First-principles data

Compound; Symmetry; Case; Theory; Remark; Theoretical bandgap energy [eV]; lab value
Sc2In3(100) surface; P4/m, tetragonal; 10.6 Å thick film; r2SCAN+D3(BJ); -; 0.00; -
La3ZnN(11-20) surface; R-3c, rhombohedral; 3.5 Å thick film; HSE06; -; 0.00; -
L10 NbIr(101) surface; -; 4.6 Å thick film; MS-B86bl; -; 0.00; bulk NbIr (phase not stated): band gap = 0 eV (a metal, no gap)
RbLaSe2; R-3m, rhombohedral; -; HSE06; -; 3.04; -
BaSrMgH6; P3m1, trigonal; -; WC; -; 2.68; -
Ti2CrZn(110) surface; P4/mmm, tetragonal; 6.5 Å thick film; HSE06; -; 0.00; -
Nb2Fe(100) surface; I4/mcm, tetragonal; 12.0 Å thick film; HSE06; -; 0.00; -
NbCoAl(010) surface; Pnma, orthorhombic; 3.9 Å thick film; HSEsol; -; 0.00; -
La3AuZn2(110) surface; P4/mmm, tetragonal; 10.5 Å thick film; r2SCAN; -; 0.00; -
Au5Cu3(110) surface; P4/mmm, tetragonal; 10.0 Å thick film; v2-sregTM; -; 0.00; -
ordered MgSe0.8Te0.2(100) surface; I-4m2, tetragonal; 6.4 Å thick film; rVV10; -; 1.83; -
Fe5Co3PdNi; P4mm, tetragonal; -; r2SCAN; doubtful: it relaxed to a cell whose proportions differ from the given one's by over 8%; 0.00; -